Computed values

Compound	Symmetry	Case	Functional	Result	experiment
Cd₃SSeTe	No. 44	in the Hg₃SSeTe lattice	HSE	calculated energy gap 1.4 eV	-
calcium fluoride (CaF₂)	No. 225	+2% (110) biaxial strain	revPBE0	calculated direct gap Eg,dir 10.51 eV	unstrained CaF2 (fluorite, Fm-3m): smallest direct gap 11.7 eV (single crystal, Γ15-Γ1 interband transition, above exciton peak, reflection spectra)
Re₅Ga	No. 65	-	r²SCAN	mean density of states in a window of roughly ±0.2 eV centred on EF 0.891 states/eV per atom	-
Mg₂Zn₂S₃Se	No. 156	ε_[11-20] = +1%, uniaxial	GGA-PBEsol	average volume per atom 22 A^3/atom	-